First-principles data

4H-carborundum, P-on-Si substitution adjacent to a vacant C site, in its lowest form at each charge; hybrid DFT (HSE06) (remark: its two charges lie on unlike sites or axes; not checked against measurements); transition level above the valence band top at a hydrostatic volume change of -1.5% (+1/0): 2.150 eV; transition level above the valence band top at a hydrostatic volume change of +1.5% (+1/0): 2.155 eV; transition level above the valence band top at -2% biaxial strain in the (001) plane (+1/0): 2.133 eV; transition level above the valence band top at -1% strain under uniaxial stress along [100] in the most favourable orientation (+1/0): 1.997 eV; transition level above the valence band top at +1% strain under uniaxial stress along [100] in the most favourable orientation (+1/0): 2.043 eV